Simulation summary

Hf$_{2}$Ni$_{2}$Ga, film, in (101) orientation,, thickness ≈ 12 Å, indices referred to the ordered cell
functional: SG4
N(E) within ~0.2 eV of E$_{F}$: 0.711 states/eV per atom

Mo$_{2}$Al(10$\bar{1}$1) surface (P$\bar{3}$m1, No. 164), film thickness 6.6 Å
functional: HSE06
N(E) within ~0.2 eV of E$_{F}$: 0.379 states/eV per atom